Simulation summary

CdS₂Zn (space group P4̄m2), under biaxial strain of -4.5% in the (001) plane, other dimensions fixed; hybrid DFT (HSE06); computed band-gap energy: 2.38 eV
Hf₂NiSi₄V (space group Pm); PET-OMat-S (machine-learned potential) (remark: without LO-TO splitting); highest Γ-point phonon frequency: 459 1/cm